DFT results

A neutral O vacancy (site 2 of 3) in ZrTi3O8 (C222) (36-atom cell, from the pure elements) was studied in DFT-PBE, where its formation energy equals 5.21 eV. Within DFT-PBEsol, a (110) surface slab of cobalt aluminide (~10 Å thick) is found to have a lattice constant a of 2.830 Å, a lattice constant b of 4.002 Å, a mean distance to the nearest neighbour of 2.417 Å and a height between the outermost atoms of 8.184 Å. Within HSE06@PBE, 2H-silicon carbide (11-20) (P6₃mc, hexagonal) (H-passivated thin film, t = 7.7 Å) is found to have a calculated smallest direct gap of 4.048 eV. Measurements on bulk SiC (cubic, F-43m) find a smallest direct gap of 6.0 eV (300 K). Within DFT-PBE, neutral antisite S on the Sn sublattice (next to 4 S and 2 Se) in a sheet of Sn₂SeS₃ (supercell of 36 atoms) is found to have a height between the outermost atoms of 3.277 Å, a mean outward shift of the defect site's first shell of neighbours of -0.116 Å and a largest shift of a host atom of 0.125 Å.